According to DFT (r2SCAN), a film of crystalline MoNbN2 on a-Al2O3, interfacial oxygen 7 nm⁻² (remark: a learned potential made the glass) has a separated-electrode WF of 6.327 eV.

At the DFT (r2SCAN) level, a film of crystalline TaAlN2 on a-ZrO2 (remark: a learned potential made the glass) shows a separated-electrode WF of 3.795 eV and a rigid work of separation of 3.458 J m-2.

At the DFT (r2SCAN) level, a film of crystalline Zr3Lu on a-Al2O3, interfacial oxygen 2 nm⁻² (remark: a learned potential made the glass) shows a separated-electrode WF of 3.395 eV and a rigid work of separation of 4.252 J m-2.

At the DFT (r2SCAN) level, a film of crystalline MoC on a-Al2O3, interfacial oxygen 7 nm⁻² (remark: a learned potential made the glass) shows a separated-electrode WF of 5.490 eV.

According to DFT (r2SCAN), a film of crystalline Mg on a-Al2O3 (remark: a learned potential made the glass) has a separated-electrode WF of 3.735 eV and a rigid work of separation of 1.249 J m-2.

According to DFT (r2SCAN), a film of crystalline NbVC2 on a-Al2O3, interfacial oxygen 2 nm⁻² (remark: a learned potential made the glass) has a separated-electrode WF of 5.138 eV and a rigid work of separation of 1.781 J m-2.

At the DFT (r2SCAN) level, a film of largely disordered Al3Pt on a-HfO2, interfacial oxygen 7 nm⁻² (remark: a learned potential made the glass) shows a separated-electrode WF of 4.614 eV.

At the DFT (r2SCAN) level, a film of crystalline ZrAlC2 on a-ZrO2, interfacial oxygen 7 nm⁻² (remark: a learned potential made the glass) shows a separated-electrode WF of 5.544 eV.

According to DFT (r2SCAN), a film of crystalline HfMoC2 on a-HfSiO4, interfacial oxygen 4.5 nm⁻² (remark: a learned potential made the glass) has a separated-electrode WF of 4.859 eV.

At the DFT (r2SCAN) level, a film of Ni3La on a-ZrO2 (remark: a learned potential made the glass) shows a separated-electrode WF of 2.793 eV and a rigid work of separation of 2.428 J m-2.

According to DFT (r2SCAN), a film of Sr3Cd on a-Al2O3 (remark: a learned potential made the glass) has a separated-electrode WF of 2.563 eV.

According to DFT (r2SCAN), a film of Ta3Ag on a-ZrO2 (remark: a learned potential made the glass) has a separated-electrode WF of 3.929 eV and a rigid work of separation of 2.003 J m-2.

According to DFT (r2SCAN), a film of Al3Pt on a-ZrO2 (remark: a learned potential made the glass) has a separated-electrode WF of 4.193 eV and a rigid work of separation of 2.139 J m-2.

At the DFT (r2SCAN) level, a film of Sb3Sc on a-HfO2 (remark: a learned potential made the glass) shows a separated-electrode WF of 3.354 eV and a rigid work of separation of 1.763 J m-2.

According to DFT (r2SCAN), crystalline Ti3Hf on amorphous HfO2 with 2 O/nm² between them (remark: a learned potential made the glass) has a separated-electrode WF of 3.859 eV and a rigid work of separation of 4.414 J m-2.

At the DFT (r2SCAN) level, a film of crystalline Ta3TiN4 on a-HfO2, interfacial oxygen 7 nm⁻² (remark: a learned potential made the glass) shows a separated-electrode WF of 6.588 eV.